* Zr3TaC4 in No. 166: GGA-PBE lattice parameter a 3.283 angstrom, lattice parameter c 32.26 angstrom, crystal density 8.316 g/cm³, mean distance to the closest neighbouring atom 2.306 angstrom
* ordered AlP0.25As0.5Sb0.25 in No. 25, +1.6% [100] uniaxial strain: GGA-PBEsol lattice parameter a 4.130 angstrom, cell length b 8.147 angstrom, lattice parameter c 5.676 angstrom, crystal density 3.570 g/cm³, mean distance to the closest neighbouring atom 2.447 angstrom, min. Sb–1NN distance 2.618 angstrom